DFT results

According to r2SCAN+rVV10 and r2SCAN, hexagonal W<sub>2</sub>MoSe<sub>2</sub>S<sub>4</sub> (#187) has a most intense Raman peak of 350 1/cm, a percentage contribution of the strongest mode to the total integrated Raman intensity of 39, a Raman efficiency of the strongest peak of 1600 ×10⁻⁹ per cm per sr, a differential Raman cross section per unit volume summed over all lines of 4000 ×10⁻⁹ per cm per sr and an average ion-clamped dielectric constant of 10.89.
According to DFT-r2SCAN, tetragonal ZnP<sub>2</sub> has a most intense Raman peak of 421 1/cm, a percentage contribution of the strongest mode to the total integrated Raman intensity of 19, a Raman efficiency of the strongest peak of 580 ×10⁻⁹ per cm per sr, a differential Raman cross section per unit volume summed over all lines of 3100 ×10⁻⁹ per cm per sr and an average ion-clamped dielectric constant of 9.01.
According to DFT-r2SCAN, monoclinic YP<sub>3</sub>O<sub>9</sub> (#9) has a most intense Raman peak of 1197 1/cm, a percentage contribution of the strongest mode to the total integrated Raman intensity of 18, a Raman efficiency of the strongest peak of 31 ×10⁻⁹ per cm per sr, a differential Raman cross section per unit volume summed over all lines of 170 ×10⁻⁹ per cm per sr and an average ion-clamped dielectric constant of 2.43.
According to r2SCAN+rVV10 and r2SCAN, orthorhombic Na<sub>2</sub>HPO<sub>3</sub>·5H<sub>2</sub>O (#31) has a most intense Raman peak of 3546 1/cm, a percentage contribution of the strongest mode to the total integrated Raman intensity of 17, a Raman efficiency of the strongest peak of 41 ×10⁻⁹ per cm per sr, a differential Raman cross section per unit volume summed over all lines of 250 ×10⁻⁹ per cm per sr and an average ion-clamped dielectric constant of 2.14.
According to DFT-r2SCAN, rhombohedral Sr<sub>7</sub>CaPd<sub>2</sub>O<sub>12</sub> (#155) has a most intense Raman peak of 551 1/cm, a percentage contribution of the strongest mode to the total integrated Raman intensity of 42, a Raman efficiency of the strongest peak of 880 ×10⁻⁹ per cm per sr, a differential Raman cross section per unit volume summed over all lines of 2100 ×10⁻⁹ per cm per sr and an average ion-clamped dielectric constant of 4.52.
According to DFT-r2SCAN, orthorhombic KBaAsO<sub>4</sub> (#62) has a most intense Raman peak of 826 1/cm, a percentage contribution of the strongest mode to the total integrated Raman intensity of 29, a Raman efficiency of the strongest peak of 96 ×10⁻⁹ per cm per sr, a differential Raman cross section per unit volume summed over all lines of 340 ×10⁻⁹ per cm per sr and an average ion-clamped dielectric constant of 2.89.
At the DFT-r2SCAN level, BaHfSi₃O₉ (#188) shows a most intense Raman peak of 572 1/cm, a percentage contribution of the strongest mode to the total integrated Raman intensity of 13, a Raman efficiency of the strongest peak of 14 ×10⁻⁹ per cm per sr, a differential Raman cross section per unit volume summed over all lines of 110 ×10⁻⁹ per cm per sr and an average ion-clamped dielectric constant of 2.82.
At the r2SCAN+rVV10 and r2SCAN level, tetragonal MgCd<sub>2</sub>ZnTe<sub>4</sub> (#82) shows a most intense Raman peak of 57 1/cm, a percentage contribution of the strongest mode to the total integrated Raman intensity of 35, a Raman efficiency of the strongest peak of 290 ×10⁻⁹ per cm per sr, a differential Raman cross section per unit volume summed over all lines of 830 ×10⁻⁹ per cm per sr and an average ion-clamped dielectric constant of 6.80.
At the DFT-r2SCAN level, orthorhombic KNaSnF<sub>6</sub> (#33) shows a most intense Raman peak of 575 1/cm, a percentage contribution of the strongest mode to the total integrated Raman intensity of 41, a Raman efficiency of the strongest peak of 23 ×10⁻⁹ per cm per sr, a differential Raman cross section per unit volume summed over all lines of 56 ×10⁻⁹ per cm per sr and an average ion-clamped dielectric constant of 1.90.
According to r2SCAN+rVV10 and r2SCAN, TlYSe2 (R-3m) has a most intense Raman peak of 165 1/cm, a percentage contribution of the strongest mode to the total integrated Raman intensity of 82, a Raman efficiency of the strongest peak of 570 ×10⁻⁹ per cm per sr, a differential Raman cross section per unit volume summed over all lines of 690 ×10⁻⁹ per cm per sr and an average ion-clamped dielectric constant of 7.36.
According to DFT-r2SCAN, spinel CdRh<sub>2</sub>O<sub>4</sub> has a most intense Raman peak of 478 1/cm, a percentage contribution of the strongest mode to the total integrated Raman intensity of 53, a Raman efficiency of the strongest peak of 1200 ×10⁻⁹ per cm per sr, a differential Raman cross section per unit volume summed over all lines of 2200 ×10⁻⁹ per cm per sr and an average ion-clamped dielectric constant of 7.50.
At the DFT-r2SCAN level, monoclinic SrV<sub>2</sub>O<sub>6</sub> (#15) shows a most intense Raman peak of 986 1/cm, a percentage contribution of the strongest mode to the total integrated Raman intensity of 33, a Raman efficiency of the strongest peak of 250 ×10⁻⁹ per cm per sr, a differential Raman cross section per unit volume summed over all lines of 760 ×10⁻⁹ per cm per sr and an average ion-clamped dielectric constant of 3.12.